{"compound": "HfZr2GeO8", "space_group": "Pm", "system": "neutral O vacancy (site 4 of 8), 24-atom cell, from the pure elements", "method": "DFT (r2SCAN)", "remark": "doubtful: it includes the strain energy of another functional's geometry", "E_form [eV]": 3.7}
{"compound": "Sn2Si3GeN8", "space_group": "Pm", "system": "Hf substituting for Sn (site 1 of 2), 1 in 4", "method": "DFT (LDA)", "remark": "doubtful: it includes the strain energy of another functional's geometry", "substitution energy E_sub [eV]": -4.0}
{"compound": "columbite O2Ti (010) surface", "system": "8.2 Å film", "method": "DFT-PBE", "ionization energy [eV]": 7.1, "experiment": "O2Ti (anatase, I41/amd): ionisation energy 7.3 eV (valence band maximum relative to vacuum)"}
{"compound": "TiWO4", "space_group": "P-421m", "method": "DFT-PBE", "a-axis lattice constant [Å]": 4.797, "unit cell dimension c [Å]": 5.787, "density ρ [g/cm^3]": 7.373, "average nearest-neighbour interatomic distance [Å]": 1.975, "shortest interatomic distance d_min [Å]": 1.970}
{"compound": "Se4TiZr", "space_group": "#10", "system": "La_{Zr}, under +2.4% of biaxial strain in the (100) plane, 1 in 4", "method": "DFT (r2SCAN)", "remark": "doubtful: it includes the strain energy of another functional's geometry", "substitution energy E_sub [eV]": 0.6}
{"compound": "HfI2N2Zr", "space_group": "#160", "system": "isolated sheet, 1 layer", "method": "r²SCAN+rVV10", "calculated minimum direct energy gap [eV]": 2.310}
{"compound": "GaN3ScY", "space_group": "#156", "system": "Si_{Ga}, 1 in 4", "method": "DFT-PBE", "calculated width of the largest electronic gap close to EF [eV]": 0.415, "calculated energy gap between occupied and unoccupied states [eV]": 0.000}
{"compound": "As2GaIn2Sb (11-20) surface", "space_group": "#156", "system": "6.5 Å film", "method": "WC", "ionization energy [eV]": 4.8}